Q: What does PET-MAD-S 1.6 (machine-learned potential) give for neutral interstitial H (Hᵢ) in Hf₂SSeTe₂ (space group P3m1) (24-atom cell, from the pure elements) (remark: doubtful: it includes the strain energy of another functional's geometry)?
A: The formation energy is 1.03 eV.

Q: What does DFT-PBEsol give for neutral interstitial C (Cᵢ) in rutile TiO₂ (space group P4₂/mnm) (24-atom cell, O-rich)?
A: The formation energy is 4.94 eV.

Q: What does MACE-MPA-0+D3(BJ) (machine-learned potential) give for a neutral Si vacancy (site 2 of 3) in Zn4Si3GeN8 (space group P1) (32-atom cell, from the pure elements)?
A: The formation energy is 11.14 eV.

Task: estimate the PET-MAD-S 1.6 (machine-learned potential) result for a neutral Ta vacancy in TaTeF2 (space group P4/mmm) (32-atom cell, from the pure elements).
Answer: formation energy -1.36 eV

Q: What does r2SCAN+rVV10 give for a neutral Li vacancy (V_Li) in wurtzite LiBr (36-atom cell, Li-rich) (remark: doubtful: it includes the strain energy of another functional's geometry)?
A: The formation energy is 4.86 eV.

Q: What does DFT (r2SCAN) give for a neutral Mo-on-Ta antisite (next to 6 N) in TaMoCN (space group P-6m2) (32-atom cell, from the pure elements)?
A: The formation energy is 0.77 eV.

Q: What does DFT-PBE give for a neutral Hf vacancy (site 1 of 2) in Hf3ZrO8 (space group I-42m) (24-atom cell, from the pure elements)?
A: The formation energy is 16.50 eV.

Task: estimate the MACE-MPA-0+D3(BJ) (machine-learned potential) result for a neutral H interstitial in MgZn3O4 (space group P3m1) (32-atom cell, from the pure elements).
Answer: formation energy 0.87 eV

Task: estimate the DFT-PBE result for neutral In on the Al site (In_Al) (site 1 of 2) in In₂GaAl₂N₅ (space group R3m) (30-atom cell, from the pure elements) (remark: doubtful: it includes the strain energy of another functional's geometry).
Answer: formation energy 2.92 eV

Task: estimate the DFT (LDA) result for a neutral Te vacancy (V_Te) (next to 3 In) in InSbSeTe₂ (space group R3m) (35-atom cell, from the pure elements) (remark: doubtful: it includes the strain energy of another functional's geometry).
Answer: formation energy 1.45 eV

Q: What does DFT-PBE give for a neutral O vacancy (site 2 of 2) in LaScNb2O8 (space group I-4) (24-atom cell, from the pure elements)?
A: The formation energy is 5.43 eV.

Task: estimate the MACE-MPA-0+D3(BJ) (machine-learned potential) result for a neutral N vacancy (V_N) (site 1 of 4) in YSc₂N₃ (space group Pmmm) (24-atom cell, from the pure elements).
Answer: formation energy 3.47 eV